Simulation summary

At the HSE06 level, gold at an interstitial site in molybdenite (molybdenum disulphide) in P63/mmc shows a shortest Au–S bond length, q = +1 of 2.20 Å and a shortest Au–S bond length, q = -1 of 2.53 Å.
At the DD-RSH-CAM level, Au on W's site in 2H-WS2 in P63/mmc shows a shortest Au–S bond length, q = +1 of 2.35 Å, a magnitude of the Au displacement from its lattice site for defect charge +1 of 0.48 Å, a shortest Au–S bond length, q = 0 of 2.35 Å, a magnitude of the Au displacement from its lattice site for defect charge 0 of 0.50 Å, a shortest Au–S bond length, q = -1 of 2.38 Å and a magnitude of the Au displacement from its lattice site for defect charge -1 of 0.62 Å.